{"compound": "ZrCoZnIn", "space_group": "F-43m", "system": "neutral Zn-on-Zr antisite, 32-atom cell", "method": "hybrid DFT (HSE06)", "density of states within about 0.4 eV of the Fermi level [states/eV per atom]": 0.296, "spin polarisation near the Fermi level [%]": -22.94, "net spin moment of the cell [μB]": 13.29, "largest spin moment on one atom [μB]": 1.930}
{"compound": "Al7CuY2", "space_group": "P4mm", "system": "V_Al (q = 0) defect (site 1 of 5), supercell of 30 atoms", "method": "hybrid DFT (HSE06)", "density of states within about 0.4 eV of the Fermi level [states/eV per atom]": 0.256}